DFT results

ZrTiNbN3 (Imm2), -1.6% (001) biaxial strain by DFT (PBEsol) → DOS within ~0.2 eV of EF 0.378 states/eV per atom, elastic strain energy 9.808 meV atom⁻¹, average in-plane stress (tensile positive) -9.400 GPa